According to rev-vdW-DF2, the reaction Ta(NH3)I3* → Ta(NH2)I3* + H* on N-terminated ε-TaN(10-11) (remark: further bonds break past the saddle) has a N-H distance in the transition state (breaking bond) of 1.43 Å, a magnitude of the transition state's imaginary frequency (rigid slab) of 1379 cm-1, a net Bader charge on the adsorbate in the transition state of -0.16 e and a zero-point correction to the forward barrier of -0.18 eV.